Simulation summary

rev-vdW-DF2 run on solid Fe(C7H5Cl2)(C5H5) (C7H5Cl2 has SMILES ClC(Cl)=C[c-]1cccc1), molecular crystal, space group P21/c, 4 formula units per primitive cell (remark: this method missed its lab check on differences between like compounds; melting and decomposition are ignored; this method overstates metal-organics' vapor pressures, on average over tenfold; this functional's sublimation energies depend on the pseudopotentials) finished: log10 vapour pressure (Pa) at 25 °C = -1.0, log10 vapour pressure (Pa) at 50 °C = 0.4, log10 vapour pressure (Pa) at 100 °C = 2.6, log10 vapour pressure (Pa) at 150 °C = 4.2, T_subl at p_sat = 1 Torr = 361 K
r²SCAN-D4//rev-vdW-DF2 run on solid Mn(C10H27Si3)(C9H21Si2) (C10H27Si3 has SMILES C[Si](C)(C)[C-]([Si](C)(C)C)[Si](C)(C)C, C9H21Si2 has SMILES C[Si](C)(C)C=C[CH-][Si](C)(C)C), molecular solid, P-1, 2 f.u. per primitive cell (remark: the same calculation in rev-vdW-DF2 missed its lab check on differences between like compounds; melting and decomposition are ignored; this method overstates metal-organics' vapor pressures, on average over tenfold) finished: log10 vapour pressure (Pa) at 25 °C = -2.6, log10 vapour pressure (Pa) at 125 °C = 2.6, log10 vapour pressure (Pa) at 175 °C = 4.3, log10 vapour pressure (Pa) at 225 °C = 5.6, T_subl at p_sat = 1 Torr = 387 K
rev-vdW-DF2 run on solid W(C5H4CMe3)2Cl2, molecular crystal, space group P21, hypothetical packing copied from the Mo analogue (remark: this method missed its lab check on differences between like compounds; melting and decomposition are ignored; this method overstates metal-organics' vapor pressures, on average over tenfold; this functional's sublimation energies depend on the pseudopotentials) finished: log10 vapour pressure (Pa) at 25 °C = -8.2, log10 vapour pressure (Pa) at 200 °C = 0.9, log10 vapour pressure (Pa) at 250 °C = 2.3, log10 vapour pressure (Pa) at 300 °C = 3.5, T_subl at p_sat = 1 Torr = 515 K
rev-vdW-DF2 run on solid V2(OiPr)8, crystalline molecular solid, P-1 symmetry, primitive-cell Z = 1 (remark: this method missed its lab check on differences between like compounds; melting and decomposition are ignored; this method overstates metal-organics' vapor pressures, on average over tenfold; this functional's sublimation energies depend on the pseudopotentials) finished: log10 vapour pressure (Pa) at 0 °C = -1.4, log10 vapour pressure (Pa) at 25 °C = 0.5, log10 vapour pressure (Pa) at 50 °C = 2.1, log10 vapour pressure (Pa) at 100 °C = 4.6, T_subl at p_sat = 1 Torr = 324 K